First-principles data

Ni2CuY3 in P4/mmm was studied in DFT (r2SCAN) (remark: without LO-TO splitting), where its highest optical phonon frequency at Γ equals 175 1/cm.
Within DFT (PBEsol), Al2In3Sb2As3 in R3m ([1-100] axis strained uniaxially by +2%) (remark: without LO-TO splitting) is found to have a highest optical phonon frequency at Γ of 351 1/cm.
H3SBr in R3m ([1-100] axis strained uniaxially by +3%) was studied in rVV10 (remark: without LO-TO splitting), where its highest optical phonon frequency at Γ equals 2124 1/cm.
Within MACE-MPA-0 (machine-learned potential), yttrium dialuminide (YAl2) in P6/mmm (remark: without LO-TO splitting) is found to have a highest optical phonon frequency at Γ of 342 1/cm.
Within MACE-MPA-0 (machine-learned potential), Ga2CuAgO4 in P-6m2 (P = 1.5 GPa) (remark: without LO-TO splitting) is found to have a highest optical phonon frequency at Γ of 669 1/cm.
SBr in Aea2 (P = 6 GPa) was studied in PBEsol+D3 (remark: without LO-TO splitting), where its highest optical phonon frequency at Γ equals 518 1/cm.
Within DFT (r2SCAN), CdTa2O6 in Imm2 (remark: without LO-TO splitting) is found to have a highest optical phonon frequency at Γ of 940 1/cm.
In2Y2Se5S in Cm was studied in PET-OMAD-S+D3(BJ) (machine-learned potential) (remark: without LO-TO splitting), where its highest optical phonon frequency at Γ equals 291 1/cm.